Computed values

formula & space group & system & functional & remark & top zone-centre optical mode [cm^-1] \\
\hline
MgCdTe2 & No. 25 & - & MACE-MPA-0 (machine-learned potential) & without LO-TO splitting & 245 \\
C38-type manganese aluminum germanide & - & uniaxially strained by -2% along [001] & SevenNet-0 (machine-learned potential) & without LO-TO splitting & 298 \\
Sn2BO3Br & No. 150 & - & PBEsol & without LO-TO splitting & 1193 \\
GaAl3C2O2 & No. 42 & uniaxially strained by +1.6% along [010] & r2SCAN & without LO-TO splitting & 825 \\
NiIrW2 & No. 25 & - & PBEsol & doubtful: differences from other cells or methods may come from unequal k-meshes, smearings or other settings; without LO-TO splitting & 230 \\
In2CuAgAu2 & No. 5 & - & r2SCAN & without LO-TO splitting & 210 \\
ZnNiRuTa & No. 216 & - & HISS & without LO-TO splitting & 217 \\
AlPt4Ti & No. 65 & ε_biax = +3% in the (001) plane, all other strains zero & EAM (force field) & doubtful: it relaxed to a cell whose proportions differ from the given one's by over 8%; without LO-TO splitting & 264 \\